{"formula": "cubic elemental rhodium", "sg": "Fm-3m, cubic", "case": "cleavage along a (111) plane doped with Ta at Rh sites, Ta areal density 4.0 nm⁻², i.e. 1 per 4 in-plane primitive cells, uncharged cell, interlayer spacing 2.19 Å at the cut", "xc": "r²SCAN", "remark": "not checked against measurements; r2SCAN probably overstates the clean faces' magnetism", "relaxed cleavage energy (sum over both faces) [J/m²]": 4.85}
{"formula": "cubic iridium", "sg": "Fm-3m, cubic", "case": "cleavage along a (111) plane doped with S at Ir sites, S areal density 3.91 nm⁻², i.e. 1 per 4 in-plane primitive cells, uncharged cell, interlayer spacing 2.22 Å at the cut", "xc": "r²SCAN", "remark": "not checked against measurements", "relaxed cleavage energy (sum over both faces) [J/m²]": 3.43}